Calculated properties

crystal; space group; theory; mean distance from Sc to its 11 nearest neighbours [Å]
Hf₆ScInN₂; Amm2, orthorhombic; r2SCAN; 3.135